DFT results

PET-MAD-S 1.6 (machine-learned potential) predicts that monoclinic Mg8Pt4Pd2ZnAu (P2/m) has an incompressibility of 95 GPa. TASK gives rhombohedral CsHgN3O6 (R3) (biaxially strained by -4.5% in the (0001) plane, cell otherwise fixed) a me* of 0.49 m_e. DFT-PBEsol predicts that orthorhombic Ce2Cu2O2TeS (Imma) has a highest spin magnetic moment among all atomic sites of 0.900 Bohr magnetons. DFT-HSE06 gives trigonal In4Al2PSb5 (P3m1) a computed Eg of 0.00 eV. DFT-PBEsol gives cubic CuFe2Si (Fm-3m) (remark: doubtful) a Voigt–Reuss–Hill shear modulus of 88.20 GPa, an isotropic Young's modulus in the Voigt–Reuss–Hill (VRH) scheme of 234.4 GPa, a Poisson's ratio νH in the Hill approximation of 0.329, a polycrystalline P-wave velocity of 6.611 km s⁻¹, a vt (polycrystal) of 3.339 km s⁻¹ and a ΘD (elastic) of 506.3 K. PET-OMAD-S (machine-learned potential) predicts that Ba2AuIn7 (P-4m2) (remark: without LO-TO splitting) has a top zone-centre optical mode of 163 cm⁻¹. DFT-PBEsol gives PdSe2 (C2/m) an a-axis lattice constant of 6.496 angstrom, a cell parameter along the b axis of 3.757 angstrom, a unit-cell edge length c of 4.721 angstrom, a mass per unit volume of 7.620 g/cm³, a mean nearest-neighbor separation of 2.514 angstrom and an interaxial angle β in the conventional cell of 90.07 deg. When PdSe2 (distorted pyrite-type orthorhombic, Pbca) is measured, the density is 6.77 g/cm³. PET-OMat-S (machine-learned potential) predicts that Hf2MnRu3 (R-3m) has an incompressibility of 193 GPa.